DFT results

Q: What does HSE06 on r2SCAN geometries give for an O atom (bonded to 4 Zn; 3.50 Å from the defect) at an O vacancy (charge +2; the missing O was bonded to 1 In, 1 Ga and 2 Zn; nearest metals Zn at 1.6 Å, In at 2.3 Å, Zn at 2.3 Å, Ga at 2.7 Å and In at 3.4 Å) in amorphous InGaZnO4 (cooled at 270 K/ps) (remark: such values missed their lab check; a learned potential made the glass)?
A: The quadrupole coupling C_Q of ¹⁷O is 3.34 MHz.

Task: estimate the HSE06 on r2SCAN geometries result for an O atom (bonded to 4 In; 3.50 Å from the defect) at interstitial H (charge -1; as a hydroxyl; nearest metals Zn at 2.4 Å, In at 2.7 Å, In at 2.8 Å, Ga at 2.9 Å and In at 3.1 Å) in amorphous 2:2:1 indium-gallium-zinc oxide (remark: such values missed their lab check; a learned potential made the glass; metals trap two of the electrons, and in HSE06 such forms are almost never as stable as charge +1).
Answer: quadrupole coupling C_Q of ¹⁷O -1.58 MHz